Computed values

At the transition-state theory on optB88-vdW//r2SCAN+rVV10 (no better than guessing on published processes) level, the initial uptake of HfCl4 after the inhibitor (dimethylamino)trimethylsilane (100 Pa; a layer with a one-molecule gap in each cell wherever it stays, which leaves SiOCH with none) on bare Cu(111) versus methylated amorphous SiO2 (a model of SiOCH), with 2.8 Si-CH3 and 1.4 OH per nm² (partial pressure of the precursor: 10 Pa) (remark: r2SCAN+rVV10 missed its lab check on sticking probabilities; first steps on ideal surfaces, not a film's selectivity; one patch of a glass that a learned potential made; the limits are for a further step that takes 1 s or no time; the slab may have a lower form; this approach missed its lab check on selectivity) shows a lower limit of log10 of the uptake rate on Cu(111) over that on SiOCH (150 °C) of -8.0, a lower limit of log10 of the uptake rate on Cu(111) over that on SiOCH (250 °C) of -9.0, a lower limit of log10 of the uptake rate on Cu(111) over that on SiOCH (350 °C) of -9.5, a upper limit of log10 of the uptake rate on Cu(111) over that on SiOCH (150 °C) of 0.1, a upper limit of log10 of the uptake rate on Cu(111) over that on SiOCH (250 °C) of 0.5 and a upper limit of log10 of the uptake rate on Cu(111) over that on SiOCH (350 °C) of 1.0.